DFT results

We ran r²SCAN on Hf3Ti5Co4Au4 in Cm and found that its D_calc is 11.55 g/cm3, its average nearest-neighbour interatomic distance is 2.512 Å, its a-axis length is 10.85 Å, its lattice constant b is 8.456 Å, its unit-cell edge length c is 6.326 Å and its conventional unit-cell parameter β is 117.1 deg.
We ran r2SCAN+D3(BJ) on ScAlCl6 in R3 and found that its D_calc is 2.487 g/cm3, its average nearest-neighbour interatomic distance is 2.346 Å, its a-axis length is 6.150 Å, its unit-cell edge length c is 17.41 Å, its average nearest-neighbor distance around Sc (CN = 6) is 2.485 Å and its average nearest-neighbor distance around Al (CN = 6) is 2.326 Å.
When YScAl2O6 in Pmn2_1 is calculated with HSE06, the D_calc is 4.849 g/cm3, the average nearest-neighbour interatomic distance is 1.947 Å, the a-axis length is 7.282 Å, the lattice constant b is 5.288 Å, the unit-cell edge length c is 5.048 Å and the average nearest-neighbor distance around Sc (CN = 8) is 2.292 Å.
We ran r²SCAN on ordered Al0.875In0.125P in P-3m1 and found that its D_calc is 3.443 g/cm3, its average nearest-neighbour interatomic distance is 2.510 Å, its a-axis length is 7.251 Å, its unit-cell edge length c is 5.842 Å, its average nearest-neighbor distance around Al (CN = 6) is 2.540 Å and its average nearest-neighbor distance around In (CN = 6) is 2.650 Å.
When TaMoNb4W10 in Amm2 is calculated with r²SCAN, the D_calc is 15.68 g/cm3, the average nearest-neighbour interatomic distance is 2.765 Å, the a-axis length is 6.409 Å, the lattice constant b is 6.411 Å, the unit-cell edge length c is 12.82 Å and the average nearest-neighbor distance around Ta (CN = 8) is 2.783 Å.
We ran HSE06 on ordered Li0.5Na0.5PbBr3 in R3 and found that its D_calc is 4.772 g/cm3, its average nearest-neighbour interatomic distance is 2.855 Å, its a-axis length is 7.463 Å, its unit-cell edge length c is 19.99 Å and its average nearest-neighbor distance around Br (CN = 4) is 2.973 Å.
We ran r²SCAN on Zr2ScIr6Co3 in C2/m and found that its D_calc is 14.41 g/cm3, its average nearest-neighbour interatomic distance is 2.728 Å, its a-axis length is 9.370 Å, its lattice constant b is 5.663 Å, its unit-cell edge length c is 6.779 Å and its conventional unit-cell parameter β is 93.79 deg.
We ran r²SCAN on NbVMoAl in Ama2 and found that its D_calc is 7.152 g/cm3, its average nearest-neighbour interatomic distance is 2.545 Å, its a-axis length is 4.972 Å, its lattice constant b is 6.967 Å, its unit-cell edge length c is 7.152 Å and its average nearest-neighbor distance around V (CN = 14) is 2.894 Å.